Formula, Symmetry, Theory, Formation energy [eV per atom], measured
LiDyTi2O6, R3, r2SCAN, -3.3, -
RuO4, R3c, r2SCAN+rVV10, -0.7, RuO4 (phase not stated): formation enthalpy = -0.496 eV/atom
NaPtAs, P21/c, r2SCAN, -0.6, -
Li5Ti3Ge2O5(BO3)5, P21/m, r2SCAN, -2.6, -
lutetium sesquitelluride, Fddd, r2SCAN+rVV10, -1.6, -
BaI4, Cm, r2SCAN, -1.2, -
MgPtTe, F-43m, r2SCAN, -0.7, -
Nb2Te, P4/nmm, r2SCAN+rVV10, -0.3, -
FrMgF3, Pm-3m, HSE06, -3.2, -
LiNi2CrO4, P2/m, r2SCAN+U, -1.8, -
LaPt2Sn2, P4/nmm, r2SCAN, -1.0, -
Th2SeS2, C2/m, r2SCAN, -2.0, -
Sc2CSb, P63/mmc, r2SCAN, -0.9, -
MoO3·H2O, Ama2, r2SCAN+rVV10, -1.6, MoO3(H2O) (phase not stated): formation enthalpy = -1075 kJ/mol (298 K)
Pb2GeS4, Ibam, r2SCAN, -0.5, -
Ca2MnH6, Fm-3m, r2SCAN, -0.5, -